compound  space group  case  method  computed E$_{gap}$ [eV]
rhombohedral Ca$_2$CdSeO$_6$  No. 148  -  B1WC  3.14
trigonal WSTe  No. 164  on the lattice of HfSTe  r2SCAN+rVV10  0.00
rhombohedral YInSe$_2$  No. 160  -  AM05  0.54
NaScO2  R-3m  at 12 GPa  DFT-r2SCAN  0.00